First-principles data

formula; symmetry; functional; remark; energy of formation [eV/atom]; experimental value
In₃Al₂Sb₅; #44; DFT-LDA; doubtful: it includes the strain energy of another functional's geometry; -0.1; -
Rb₂KIrO₆; #225; DFT (PBEsol); -; -1.1; -
AcCuSeO₆; #149; r2SCAN meta-GGA; doubtful: two programs disagree under PBEsol; -1.6; -
Pd₂Ga₃; #164; PET-OMat-S (machine-learned potential); -; -0.5; -
Y2ScInN4; Cmmm; DFT (PBEsol); -; -1.4; -
ZrAgIn; #216; MACE-MPA-0 (machine-learned potential); -; 0.0; -
Ti₆PdCu; #200; DFT (PBEsol); -; -0.2; -
YAu₂Al₃; #191; r2SCAN+SOC; -; -0.7; -
Ca₂Mg₃Ag; #166; optPBE-vdW; -; -0.2; -
Hg4SSe2Te; P2/m; HSE06 hybrid DFT; -; 0.0; -
Cu₂Al; #139; RPA@r2SCAN; -; -0.2; Cu2Al (γ): formation enthalpy -0.238 eV/atom
Cu₂CoI₄; #121; MACE-MPA-0 (machine-learned potential); -; -0.3; -
Ba₂PdPtH₈; #12; PET-MAD-S 1.6 (machine-learned potential); -; -0.5; -
MnZnSn₂O₆; #146; BEEF-vdW; -; -1.6; -
Pd₃Sn; #59; r2SCAN meta-GGA; -; -0.5; -
SnZnTe2; P3m1; r2SCAN meta-GGA; doubtful: it includes the strain energy of another functional's geometry; -0.3; -
ZnGeAsSb; #9; DFT (PBEsol); -; 0.0; -
ZrMo₂N; #129; DFT-LDA; doubtful: it includes the strain energy of another functional's geometry; -1.0; -
Ti₄WRu₃; #123; r2SCAN+rVV10; -; -0.6; -
In₃GaAs₃Bi; #160; SG4; -; -0.1; -
Co₃NCl₂I; #6; HSE06 hybrid DFT; doubtful: it includes the strain energy of another functional's geometry; -0.3; -
HfPtS₂; #166; PET-OMat-S (machine-learned potential); -; -0.9; -
Rb₃K₂I₅; #71; SevenNet-l3i5+D3(BJ) (machine-learned potential); -; -1.7; -
Ti3VC2Si2; P3m1; MACE-MPA-0 (machine-learned potential); -; -0.8; -